compound  symmetry  functional  net moment [μB/atom]
C2H6O2S  Cmcm, #63  r²SCAN+D4  0.00
ordered KTa0.75Nb0.25O3  R-3m, #166  HSE06  0.00